Simulation summary

trigonal MgTm2CS2 (space group P-3m1) by DFT-HSE06 (remark: 4f levels left out) -> calculated smallest direct band-gap energy E_g,dir 1.45 eV
CoPt4Ga2 (space group Ibam) by DFT-r2SCAN -> largest atomic magnetic moment 2.08 μB, μ_0M_s 0.00 T, magnitude of the spin polarisation P at the Fermi energy 0.00 %, FM stabilisation energy against the most favourable competing order -8 meV per magnetic atom
monoclinic ScSbO4 (space group P2/c) by r2SCAN+rVV10 -> conduction-band density of states effective mass 0.47 m0, DOS effective mass m_d* for holes 1.79 m0, minimum interband spacing to the next-higher band over near-edge electron states 1.01 eV, effective electron mass m_n* in the direction of lowest mass 0.45 m0, maximum directional electron effective mass 0.52 m0, absolute CBM offset between spin channels 0.00 eV
cubic InNi4Ca (space group F-43m) by DFT-r2SCAN -> volume 14.2 Å³ per atom
monoclinic Zn2Na3SbO6 (space group C2/m) by DFT-r2SCAN -> density ρ 5.21 g/cm³, E_compound − E_competing phases -14 meV per atom, cohesive energy E_c 3.93 eV atom⁻¹
hexagonal Ni3Na2O7 (space group P63/m) by r2SCAN+U -> E_form -1.07 eV atom⁻¹
triclinic Cd3Na14Sb4O20 (space group P1) by DFT-HSE06 -> calculated smallest direct band-gap energy E_g,dir 3.61 eV
tetragonal Pt8Ni15Ta8 (space group P-4m2), treated as non-magnetic by DFT-r2SCAN -> density ρ 15.30 g/cm³, cohesive energy E_c 6.28 eV atom⁻¹, electronic DOS g(E_F) 0.451 per eV per atom
rhombohedral NiZnF6 (space group R-3) by r2SCAN+rVV10 -> volume 10.7 Å³ per atom
orthorhombic Ta3SiC (space group Cmcm) by DFT-r2SCAN -> net magnetization 0.00 Bohr magnetons per atom
rhombohedral InPF6 (space group R-3) by DFT-r2SCAN -> E_form -2.63 eV atom⁻¹
trigonal Mn7CoSr8Se8O48 (space group P312) by r2SCAN+U -> E_form -1.79 eV atom⁻¹